Computed values

formula & case & method & result \\
\hline
2H-AlN & silicon dopant on an aluminum site paired with a zirconium dopant on an aluminum site ($\mathrm{Si_{Al}}$–$\mathrm{Zr_{Al}}$), spin-1/2 center with charge +1 and roughly C1 symmetry & r²SCAN on HSE06 geometries & net spin on all the Al atoms 0.15 electrons; net spin on all the N atoms 0.24 electrons; net spin on all the Si atoms 0.01 electrons; net spin on all the Zr atoms 0.60 electrons \\
sapphire (Al$_{2}$O$_{3}$) & sodium dopant on an aluminum site ($\mathrm{Na_{Al}}$), spin-1/2 center with charge -1 and roughly C1 symmetry & PBEsol on HSE06 geometries & net spin on all the Al atoms 0.00 electrons; net spin on all the Na atoms 0.01 electrons; net spin on all the O atoms 0.99 electrons \\